CdPb2I6 in C2/m by HSE06 => theoretical Eg 2.77 eV
NiAuPb2 in P-3m1, ε_biax = -3.6% in the (10-10) plane by LDA => theoretical Eg 0.00 eV
K2AuH5 in I4mm by PBEsol+D3 => bulk modulus B0 16 GPa
Zn2SbBr in I-42d by r2SCAN => theoretical Eg 1.45 eV
Zr2As in I4/mmm, +2% uniaxial deformation along [001] by mTASK => theoretical Eg 0.00 eV
Sr3SSe2 in P-3m1 by PET-OMAD-S (machine-learned potential) => stiffness matrix element C44 37.70 GPa, Poisson's ratio (Voigt–Reuss–Hill average) 0.248, speed of sound (longitudinal, polycrystalline) 4.448 km s⁻¹, polycrystalline shear wave velocity 2.575 km s⁻¹, elastic Debye temperature θD 278.0 K
BaSrZn2Si2 in P-3m1 by r2SCAN => lowest optical-branch frequency at the BZ center (negative for an imaginary mode) 77.27 cm-1
Ba4BiTaO8 in Cmmm by PBEsol => effective mass of electrons 0.56 m_e
ZnCdAl2Br8 in P1 by LDA => effective mass of electrons 0.52 m_e
CaIrSn in P4/nmm, P = 1.5 GPa by r2SCAN => cell volume per atom 22.7 Å³/atom
La2MoWN6 in Pm by WC => cell volume per atom 12.9 Å³/atom
Mg6ZnCd3 in Cm by HSEsol => theoretical Eg 0.00 eV
Nb4Rh4Sn3Sb in P-43m, ε_biax = -1% in the (111) plane by r2SCAN => a 6.148 angstrom, crystallographic density Dx 9.014 g/cc, mean nearest-neighbour distance 2.648 angstrom, smallest first-neighbour distance of tin 2.667 angstrom, largest Sn–ligand distance in the first coordination shell 2.681 angstrom, strain component in the direction normal to (111) 0.995 %
Cd2Fe3Si in R-3m, ε_biax = +0.8% in the (0001) plane by HSE06 => cell volume per atom 15.7 Å³/atom
rock salt CsF in Fm-3m, ε_biax = +2.25% in the (001) plane by r2SCAN => directional harmonic mean hole mass ⟨1/mh*⟩⁻¹ 1.921 m_e, E(ε) − E(0) 3.733 meV/atom, mean in-plane stress (negative in compression) 1.117 GPa
Pd2PtTe3Se3 in R3 by r2SCAN => crystallographic density Dx 8.316 g/cc, mean nearest-neighbour distance 2.609 angstrom, a 6.789 angstrom, lattice constant c 15.42 angstrom, average distance from Pd to its 6 nearest neighbors 2.632 angstrom, average distance from Pt to its 6 nearest neighbors 2.617 angstrom
CaRhCoP2 in I-4m2 by MS-PBEl => cell volume per atom 15.1 Å³/atom
VMnIrNi in Pmmm, +2% uniaxial deformation along [100] by optB88-vdW (remark: doubtful) => magnetic moment per atom 0.45 μB/atom
TaNbAsP in Pmm2 by SevenNet-l3i5 (machine-learned potential) => bulk modulus B0 186 GPa
Sr2RhAuN in P4/mmm by r2SCAN => electron-phonon resistivity at 300 K 7.7 micro-ohm cm
Mg3GeSe4 in I-42m by PBEsol => ΔEf -0.87 eV per atom
CaCuSn in P4/nmm by HISS => theoretical Eg 0.00 eV
PtRh in Pmmn by rMS-RPBEl => density of states within about 0.2 eV of the Fermi energy 1.562 states/eV per atom, average Fermi velocity 3.511 10⁵ m/s
Ti2N2O in I4/mmm by PBEsol (remark: doubtful) => directional harmonic mean hole mass ⟨1/mh*⟩⁻¹ 0.511 m_e